Simulation summary

amorphous InGaZnO4 of low density (4.75 g/cm³), O atom (neighbours Ga at 1.82 Å (which has 4 O), Zn at 1.95 Å (4 O), In at 2.02 Å (6 O), In at 2.61 Å (6 O); 3.82 Å from the defect) at an O vacancy (charge +2; the missing O was bonded to 1 In, 1 Ga and 1 Zn; nearest metals Zn at 2.3 Å, In at 3.3 Å, Ga at 3.3 Å and In at 3.6 Å) by DFT-r2SCAN (remark: not checked against measurements; a learned potential made the glass; without the cell's charged background, about 0.2 eV higher per unit of positive charge; with the core hole its sign may differ) => O 1s binding energy shift without final-state effects, relative to the O average in the defect-free film 0.01 eV, initial-state ΔBE(O 1s) vs. the same atom without the defect 0.50 eV
amorphous Ga-Zn oxide (Ga:Zn = 5:1), O atom (bonded to 2 Ga; 2.85 Å from the defect) at interstitial H (charge -1; as H on metal; nearest metals Ga at 1.5 Å, Ga at 2.0 Å, Ga at 3.2 Å, Zn at 3.3 Å and Ga at 3.6 Å) by DFT-r2SCAN (remark: not checked against measurements; a learned potential made the glass; usually not the lowest form at this charge; includes a lasting rearrangement of the glass; without the cell's charged background, about 0.2 eV higher per unit of positive charge; with the core hole its sign may differ) => O 1s binding energy shift without final-state effects, relative to the O average in the defect-free film -0.84 eV, initial-state ΔBE(O 1s) vs. the same atom without the defect 0.07 eV
amorphous In-Ga-Zn oxide (In:Ga:Zn = 1:2:1), O atom (bonded to 3 Ga; to 1 In and 2 Ga without the defect; 2.85 Å from the defect) at interstitial H (charge -1; as a hydroxyl; nearest metals Zn at 2.3 Å, Ga at 2.4 Å, Zn at 2.9 Å, In at 2.9 Å and Ga at 3.0 Å) by DFT-r2SCAN (remark: not checked against measurements; a learned potential made the glass; metals trap two of the electrons, and in HSE06 such forms are almost never as stable as charge +1; includes a lasting rearrangement of the glass; without the cell's charged background, about 0.2 eV higher per unit of positive charge; with the core hole its sign may differ) => O 1s binding energy shift without final-state effects, relative to the O average in the defect-free film -0.28 eV, initial-state ΔBE(O 1s) vs. the same atom without the defect 0.07 eV
amorphous 2:1:1 indium-gallium-zinc oxide, O atom (bonded to 2 In and 1 Ga; to 2 In, 1 Ga and 1 Zn without the defect; 4.00 Å from the defect) at an O vacancy holding one H (charge +1; as H on metal; the missing O was bonded to 3 In and 1 Zn; nearest metals In at 1.9 Å, In at 2.2 Å, In at 2.3 Å, Ga at 3.5 Å and Zn at 3.5 Å) by DFT-r2SCAN (remark: not checked against measurements; a learned potential made the glass; includes a lasting rearrangement of the glass; without the cell's charged background, about 0.2 eV higher per unit of positive charge; with the core hole its sign may differ) => O 1s binding energy shift without final-state effects, relative to the O average in the defect-free film 0.30 eV, initial-state ΔBE(O 1s) vs. the same atom without the defect -0.08 eV
In2O3 with an amorphous structure, O atom (bonded to 3 In; 3.19 Å from the defect) at an O vacancy (charge 0; the missing O was bonded to 4 In; nearest metals In at 1.8 Å, In at 2.0 Å, In at 2.6 Å, In at 3.0 Å and In at 3.7 Å) by DFT-r2SCAN (remark: not checked against measurements; a learned potential made the glass; it may ionize in a larger cell; with the core hole its sign may differ) => O 1s binding energy shift without final-state effects, relative to the O average in the defect-free film 0.02 eV, initial-state ΔBE(O 1s) vs. the same atom without the defect -0.11 eV
Ga2O3 with an amorphous structure, O atom (bonded to 3 Ga; 3.65 Å from the defect) at interstitial H (charge -1; as H on metal; nearest metals Ga at 1.5 Å, Ga at 1.9 Å, Ga at 2.9 Å, Ga at 3.2 Å and Ga at 3.3 Å) by DFT-r2SCAN (remark: not checked against measurements; a learned potential made the glass; usually not the lowest form at this charge; without the cell's charged background, about 0.2 eV higher per unit of positive charge; with the core hole its sign may differ) => O 1s binding energy shift without final-state effects, relative to the O average in the defect-free film -0.57 eV, initial-state ΔBE(O 1s) vs. the same atom without the defect 0.06 eV
amorphous 1:3:2 indium-gallium-zinc oxide, O atom (bonded to 2 In and 1 Ga; 3.11 Å from the defect) at interstitial H (charge +1; as a hydroxyl; nearest metals Ga at 2.3 Å, Zn at 2.7 Å, In at 2.7 Å, Ga at 2.9 Å and In at 2.9 Å) by DFT-r2SCAN (remark: not checked against measurements; a learned potential made the glass; without the cell's charged background, about 0.2 eV higher per unit of positive charge; with the core hole its sign may differ) => O 1s binding energy shift without final-state effects, relative to the O average in the defect-free film -0.19 eV, initial-state ΔBE(O 1s) vs. the same atom without the defect -0.05 eV
amorphous In-Ga-Zn oxide (In:Ga:Zn = 4:2:3), O atom (bonded to 2 In and 1 Ga; 3.64 Å from the defect) at an O vacancy holding two H (charge +2; as one H on metal and a hydroxyl; the missing O was bonded to 3 In and 1 Zn; nearest metals In at 2.0 Å, Zn at 2.1 Å, In at 2.3 Å, In at 2.7 Å and Ga at 3.1 Å) by DFT-r2SCAN (remark: not checked against measurements; a learned potential made the glass; without the cell's charged background, about 0.2 eV higher per unit of positive charge; with the core hole its sign may differ) => O 1s binding energy shift without final-state effects, relative to the O average in the defect-free film 0.26 eV, initial-state ΔBE(O 1s) vs. the same atom without the defect 0.12 eV